Compound & Space group & Case & Theory & Remark & Result & measured \\
\hline
Nb₆RhNi & Pm-3, #200 & - & r2SCAN+rVV10 & - & calculated bandgap 0.00 eV & - \\
Rb₂TlSbO₄ & Imm2, #44 & - & r2SCAN & without LO-TO splitting & ω_max(Γ) 744 cm^-1 & - \\
CsCdSbCl₆ & P312, #149 & - & HSE06 & - & calculated Eg (direct) 4.413 eV & - \\
LaAl3 & R-3m & - & HSE06 & - & density of electronic states g(E) within roughly 0.4 eV on either side of the Fermi level 0.459 states/eV per atom & - \\
Rh2PtNiAl4 & R-3m & +1.5% shear strain between [1-100] and [0001] & PBEsol & without LO-TO splitting & ω_max(Γ) 338 cm^-1 & - \\
MgGeP₂O₈ & C2/m, #12 & - & B1WC & - & calculated bandgap 5.34 eV & - \\
GaAl₂NP₂ & Imm2, #44 & at 4.5 gigapascals & PBEsol+D3(BJ) & - & calculated Eg (direct) 0.378 eV & - \\
iron monosilicide (FeSi) & Pm-3m, #221 & at 3 gigapascals & HSE06 & - & cell volume per atom 9.9 Å³/atom & - \\
gallium(I) chloride (GaCl) & Cmcm, #63 & - & r2SCAN+D3(BJ) & doubtful: it relaxed to a cell whose proportions differ from the given one's by over 8%; without LO-TO splitting & ω_max(Γ) 334 cm^-1 & - \\
Pb₅S₂Se₂Te & R3m, #160 & -2% strain applied along the [0001] axis & HLE16 & - & calculated bandgap 1.36 eV & - \\
RbZnSbCl₆ & P312, #149 & - & r2SCAN+rVV10 & - & cell volume per atom 30.3 Å³/atom & - \\
WAlO₄ & Cmmm, #65 & -1.5% strain applied along the [001] axis & PET-OMat-S (machine-learned potential) & doubtful: it relaxed to a cell whose proportions differ from the given one's by over 8%; without LO-TO splitting & ω_max(Γ) 828 cm^-1 & - \\
Cs2PbZn2O4 & C2/m & - & BLYP & - & CBM effective mass 0.89 m_e & - \\
rhombohedral elemental bismuth & - & -0.8% equibiaxial strain in (11-20) & r2SCAN & - & unit-cell parameter a 4.514 Å; lattice constant c 12.27 Å; D_calc 9.554 g/cm^3; average nearest-neighbor distance 3.067 Å; min. Bi–1NN distance 3.067 Å; d_max from Bi to its first coordination shell 3.617 Å & unstrained Bi (rhombohedral, R-3m): density 9.8 g/cm³ (298 K); unstrained Bi (α, rhombohedral, R-3m): a = 4.55, c = 11.862 Å (hexagonal axes) \\
Pd₃S₂ & R32, #155 & - & PBEsol & - & ρ(300 K) 28.3 micro-ohm cm & - \\
Ta₂HfSiC₄ & P3m1, #156 & - & PBEsol & - & C33 364.6 GPa; C44 31.15 GPa; Poisson's ratio (Voigt–Reuss–Hill average) 0.361; isotropic aggregate VP 5.433 km/s; transverse sound velocity vt of the polycrystalline aggregate 2.532 km/s; ΘD (elastic) 357.4 K & - \\
Ta₂P₃ & P-6m2, #187 & - & optPBE-vdW & without LO-TO splitting & ω_max(Γ) 504 cm^-1 & - \\
RuCo8 & I4/mmm & - & PBEsol & without LO-TO splitting & ω_max(Γ) 274 cm^-1 & - \\
Mg₄CuGa & I422, #97 & +1.5% equibiaxial strain in (100) & PBEsol & doubtful & ΔE vs. the undeformed cell 0.964 meV/atom & - \\
Ba₂FeO₃ & Immm, #71 & - & PET-OMat-S (machine-learned potential) & - & cell volume per atom 18.2 Å³/atom & - \\
TaAu₅ & P-62m, #189 & - & PBEsol & - & C33 290.3 GPa; C44 38.13 GPa; free-carrier plasma energy averaged over all directions 4.283 eV; free-carrier plasma energy in the ab plane 4.345 eV; c-axis Drude plasma frequency 4.155 eV; direction-averaged ρλ 16.66 10⁻¹⁶ Ω m² & - \\
B₃AlN₂As₂ & Cm, #8 & - & PET-OMat-S (machine-learned potential) & - & lowest Γ-point phonon frequency excluding acoustic modes (imaginary reported as negative) -295.3 cm^-1 & - \\
AlHf₂Ti & P4/mmm, #123 & - & RPA@r2SCAN & - & enthalpy of formation -0.16 eV/atom & - \\
ScTiMn₄ & F-43m, #216 & -3% biaxial strain in (111), no Poisson relaxation & PET-OMat-S (machine-learned potential) & without LO-TO splitting & ω_max(Γ) 401 cm^-1 & - \\